Computed values

Within r2SCAN+rVV10, a surface Ru atom (bonded to 9 Ru, and to N of the adsorbate; 0.1 Å above the adsorbate-free surface's top heavy atom) beside intact adsorbed HNMe2 on bare Ru(0001) (coverage 0.99 per nm²) is found to have a min. Ru-Ru bond distance of 2.62 Å, a longest Ru–Ru bond length of 2.73 Å and a Ru–N(ads) bond length of 2.23 Å.